Calculated properties

According to r2SCAN, Ti2Cd4N (P-3m1) has a net magnetization of 0.00 μB/atom.